F1 Ga1 O4 W1 (C2/c) was studied in r2SCAN meta-GGA, where its self-trapped hole (STH) binding energy equals 0.49 eV and its single-particle level of the hole polaron measured from the VBM equals 1.38 eV.
Within HSE06 hybrid DFT, ordered K1.5Na0.5HfTe3 (C2/m) is found to have a calculated band gap of 1.77 eV.